Computed values

compound	space group	system	method	remark	result
gaseous IrO3	-	name: iridium trioxide	ωB97M-V without VV10//ωB97X-D3(BJ)	not checked against measurements	electronic contribution to the mean static polarizability 6.76 Å³
AlN(0001) with NH3 on one quarter of the topmost Al atoms and NH2 on all the others	-	band of the symmetric N-H stretch of weakly hydrogen-bonded NH2 bonded to Al (6 modes per cell), lateral cell size 1.0 nm²	r2SCAN+rVV10	the slab has an unscreened polarization field	average length of the stretching bonds 1.012 angstrom; Cartesian harmonic force constant k coupling the two atoms along their bond 41.3 eV/Å²; d(H···N) 2.34 angstrom
hexagonal GaN (gallium mononitride)	P63mc	wurtzite phase, sheared on the (0001) plane in the [1-100] direction under 8 GPa constant confining pressure, remaining stresses relaxed, stress and strain measured from the hydrostatically compressed state	DFT (r2SCAN)	-	enthalpy of deformation (21% strain in shear) 136.3 meV/atom; enthalpy of deformation (24.5% strain in shear) 180.4 meV/atom; enthalpy of deformation (28% strain in shear) 228.3 meV/atom; enthalpy of deformation (31.5% strain in shear) 277.8 meV/atom; enthalpy of deformation (35% strain in shear) 327.2 meV/atom
gaseous CdI2	-	name: cadmium diiodide	CCSD(T)//ωB97X-D3(BJ)	not checked against measurements	adiabatic ionization energy (AIE) 9.45 eV; adiabatic EA 1.62 eV
bixbyite diindium trioxide	-	Se-on-O substitution (Se_{O}), charge 0, atom: O with 4 In at 2.09 to 2.25 Å, 4.3 Å from the defect	PBEsol ΔSCF on r2SCAN geometries	such values missed their lab check	ΔE_B(O 1s) relative to the perfect crystal 0.31 eV
an adlayer of atomic N on Al/Co-terminated CoAl(110)	-	0.91 nm² cell	rev-vdW-DF2	-	eΦ at an adsorbate coverage of 1.1 per nm² 4.96 eV; average net Bader charge on each adsorbate at 1.1 nm^-2 -1.69 e
gas-phase reaction Zr(OMe)3(OiPr) → Zr(OMe)3 + OiPr	-	-	r2SCAN-D4//PBE0-D3(BJ)	not checked against measurements	bond dissociation energy at 298 K (as an enthalpy) 452.3 kJ/mol
CF3COOH on the bare rhodium (111) surface	-	intact molecule, surface coverage 1.01 nm^-2	r2SCAN+rVV10	-	deformation energy of the surface 0.10 eV; energy cost of distorting the adsorbate from its free geometry to its adsorbed geometry 2.48 eV; adsorbate-surface interaction energy relative to the deformed fragments -3.69 eV; nonlocal dispersion contribution to the adsorption energy -0.48 eV
CH3C(CH2)OH adsorbed on Ru(0001)	-	-	r2SCAN+rVV10//rev-vdW-DF2	the same calculation in rev-vdW-DF2 missed its lab check	E_ad (negative = bound) -1.87 eV; E_form (ref. CH4(g), H2O(g), H2(g)) 1.85 eV
a-InGaZnO4 (low density, 4.75 g/cc)	-	Ga atom (bonded to 4 O; 3.05 Å from the defect) at interstitial H (charge -1; as a hydroxyl; nearest metals Ga at 2.3 Å, In at 2.6 Å, Zn at 3.0 Å, Ga at 3.1 Å and In at 3.1 Å)	DFT (r2SCAN)	such values missed their lab check; a learned potential made the glass; metals trap two of the electrons, and in HSE06 such forms are almost never as stable as charge +1	nuclear quadrupole coupling constant C_Q of ⁷¹Ga -13.8 MHz; asymmetry parameter of the nuclear quadrupole interaction 0.66
θ-Al2O3	C2/m	vacancy of Al, charge -1, spin 1, on the Al site with 4 O at a mean 1.77 Å, about C2h symmetry, nucleus: Al with 4 O at 1.74 to 1.81 Å, 3.36 Å from the atom with the most spin, mean of 4 alike	DD-PBE0 on HSE06 geometries	the isotropic part lacks core polarization	²⁷Al isotropic hyperfine coupling constant -0.22 MHz; b(²⁷Al) = (A_∥ − A_iso)/2 0.22 MHz
Mo(110) with an adlayer of Zn atoms	-	simulation cell of 1.12 nm² in the surface plane	rev-vdW-DF2	not checked against measurements	ΔE_ads per adsorbate (mean, 0.9 nm^-2, negative = exothermic) -1.49 eV; ΔE_ads per adsorbate (mean, 14.3 nm^-2, negative = exothermic) -1.83 eV; ΔE_ads per adsorbate (mean, 18.7 nm^-2, negative = exothermic) -1.57 eV